Calculated properties

We ran r2SCAN+rVV10 on the BiHg4Se2Cl5 (0 1 1) surface (space group P21/c, no. 14) and found that its electron affinity E_ea calculated with a semilocal XC functional is 4.18 eV and its depth of the valence band maximum below the vacuum level in semilocal DFT is 6.74 eV.
We ran r2SCAN+rVV10 on the Mg2ZnSeS2 (1 1 0) surface (space group Cmc21, no. 36) and found that its electron affinity E_ea calculated with a semilocal XC functional is 3.26 eV and its depth of the valence band maximum below the vacuum level in semilocal DFT is 6.64 eV.
When the (001) surface of LiBeBO3 (space group P-1) is calculated with r2SCAN+rVV10, the electron affinity E_ea calculated with a semilocal XC functional is -0.16 eV and the depth of the valence band maximum below the vacuum level in semilocal DFT is 6.82 eV.
We ran r2SCAN+rVV10 on the PbMgF6 (01-12) surface (space group R-3, no. 148) and found that its electron affinity E_ea calculated with a semilocal XC functional is 7.15 eV and its depth of the valence band maximum below the vacuum level in semilocal DFT is 11.17 eV.